Within r2SCAN molecular dynamics, a recoiling Si atom in Si2N2O (sinoite structure, axes c < b < a, bonded to 3 N and 1 O, 200-atom cell at 0 K, kicked along [-0.32 1 -0.84], 36° from pointing at a bonded neighbour, on a line that passes 1.0 Å from the O atom 3.6 Å ahead, one trajectory after a recoil of 61.6 eV) is found to have an instantaneous KE of the primary recoil (t = 3.29 fs) of 51.74 eV, an instantaneous KE of the primary recoil (t = 4.99 fs) of 42.93 eV, an instantaneous KE of the primary recoil (t = 7.5 fs) of 37.59 eV, an instantaneous KE of the primary recoil (t = 10.95 fs) of 33.57 eV, an instantaneous KE of the primary recoil (t = 16.13 fs) of 26.20 eV and an instantaneous KE of the primary recoil (t = 25.22 fs) of 10.69 eV.